Computed values

- SnS2, sheet: DFT (PBE) electron affinity 5.24 eV
- ordered SiAs0.5P0.5, sheet, +4% biaxial strain in its plane: revTPSS (remark: doubtful) electron affinity 4.21 eV
- ordered AlTe0.5Se0.5, sheet: DFT (PBE) (remark: doubtful) electron affinity 3.65 eV
- ordered GaSe0.5S0.5, sheet: HSE06@PBE (remark: doubtful) electron affinity 3.78 eV